Within DD-PBE0 on HSE06 geometries, Hf-site Y next to interstitial H (Y_Hf–H_i) in o-HfO2 (Pca2_1) (spin-1/2 center with charge +1 and roughly C1 symmetry) (remark: the electron may be partly the host's own) is found to have a net spin on all the H atoms of 0.00 electrons, a net spin on all the Hf atoms of -0.03 electrons, a net spin on all the O atoms of 1.04 electrons and a net spin on all the Y atoms of 0.00 electrons.